[AM05] face-centered cubic palladium: density of states within about 0.2 eV of the Fermi energy = 2.210 states/eV per atom, Fermi-surface average of v_F = 2.909 10⁵ m/s
[vdW-DF-cx] RuRh3Al4 (P4/mmm): density of states within about 0.2 eV of the Fermi energy = 0.231 states/eV per atom
[HSE06] Ga4N3As (P3m1), -1.5% uniaxial strain along [1-100]: density of states within about 0.2 eV of the Fermi energy = 0.042 states/eV per atom, E_strained − E_unstrained = 2.186 meV/atom, tension-positive uniaxial stress = -3.410 GPa
[r²SCAN] VAg3 (Pm-3m): density of states within about 0.2 eV of the Fermi energy = 0.518 states/eV per atom, Fermi-surface average of v_F = 3.808 10⁵ m/s, spin polarisation near the Fermi level = 27.74 %, largest atomic spin magnetic moment = 3.014 Bohr magnetons
[HSE06] TaMo4 (R-3m): density of states within about 0.2 eV of the Fermi energy = 0.377 states/eV per atom
[PBEsol+SOC] HfPdGa (P-6m2): density of states within about 0.2 eV of the Fermi energy = 0.600 states/eV per atom, Fermi-surface average of v_F = 4.604 10⁵ m/s
[optB86b-vdW] Ca3CuSn2 (P4/mmm): density of states within about 0.2 eV of the Fermi energy = 0.475 states/eV per atom
[r²SCAN] Nb4N5 (I4/m), +1.5% uniaxial strain along [100], other dimensions held: density of states within about 0.2 eV of the Fermi energy = 0.216 states/eV per atom, E_strained − E_unstrained = 4.150 meV/atom, tension-positive uniaxial stress = 7.585 GPa
[r²SCAN] SrAl5 (F-43m), constrained to the SrMg5 lattice (remark: doubtful): density of states within about 0.2 eV of the Fermi energy = 0.557 states/eV per atom
[LDA] ordered Mn2Ga0.5Al0.5 (Cmmm), -3.6% biaxial strain parallel to (001): density of states within about 0.2 eV of the Fermi energy = 0.966 states/eV per atom
[HISS] SrAgZn2Ga (Imm2): density of states within about 0.2 eV of the Fermi energy = 0.326 states/eV per atom
[r²SCAN] GaSb3STe5 (R3m), at 1 GPa: density of states within about 0.2 eV of the Fermi energy = 0.115 states/eV per atom
[PBEsol] Si5C3Ge2 (I-4m2), +1.6% biaxial strain parallel to (001): density of states within about 0.2 eV of the Fermi energy = 0.149 states/eV per atom, ⟨σ_∥⟩ (tension positive) = 2.813 GPa
[optB86b-vdW] MnCo3Ga4 (P4/mmm): density of states within about 0.2 eV of the Fermi energy = 0.446 states/eV per atom, spin polarisation near the Fermi level = -1.29 %, largest atomic spin magnetic moment = 2.356 Bohr magnetons
[mBEEF] RuRh2Pt (I-4m2), uniaxially strained by +1% along [001]: density of states within about 0.2 eV of the Fermi energy = 1.103 states/eV per atom, Fermi-surface average of v_F = 4.727 10⁵ m/s, E_strained − E_unstrained = 1.223 meV/atom, tension-positive uniaxial stress = 3.462 GPa
[HSE06] TiPd2 (I4/mmm), under uniaxial strain of +3% in the [100] direction, other dimensions fixed: density of states within about 0.2 eV of the Fermi energy = 0.429 states/eV per atom, Fermi-surface average of v_F = 4.101 10⁵ m/s, E_strained − E_unstrained = 6.036 meV/atom, tension-positive uniaxial stress = 4.581 GPa
[MS0] Ba2Sr3Pd (Immm), biaxially strained by -2.4% in the (001) plane, cell otherwise fixed: density of states within about 0.2 eV of the Fermi energy = 0.868 states/eV per atom, E_strained − E_unstrained = 7.537 meV/atom, ⟨σ_∥⟩ (tension positive) = -0.927 GPa
[r²SCAN] BaPtInSn2 (Imm2), -0.8% biaxial strain parallel to (001): density of states within about 0.2 eV of the Fermi energy = 0.388 states/eV per atom, E_strained − E_unstrained = 1.027 meV/atom, ⟨σ_∥⟩ (tension positive) = -0.743 GPa
[HSE12s+SOC] MgPtPdGe (Pmmm): density of states within about 0.2 eV of the Fermi energy = 0.335 states/eV per atom, Fermi-surface average of v_F = 8.386 10⁵ m/s
[MS-B86bl] Cu2Zn3O5 (R3m), constrained to the Cd2Zn3O5 lattice: density of states within about 0.2 eV of the Fermi energy = 0.617 states/eV per atom
[MS-B86bl] ordered Sn0.5Ge0.5 (Pmna), uniaxially strained by +2% along [010]: density of states within about 0.2 eV of the Fermi energy = 0.095 states/eV per atom
[BEEF-vdW] Ca3InO (Pm-3m): density of states within about 0.2 eV of the Fermi energy = 0.673 states/eV per atom
[MS-PBEl] Zr4PtCu (I422): density of states within about 0.2 eV of the Fermi energy = 1.082 states/eV per atom
[LDA] Mg3Sr (Fm-3m) (remark: doubtful: the k-mesh, or the interpolation on it, may be too coarse): density of states within about 0.2 eV of the Fermi energy = 0.683 states/eV per atom, Fermi-surface average of v_F = 5.049 10⁵ m/s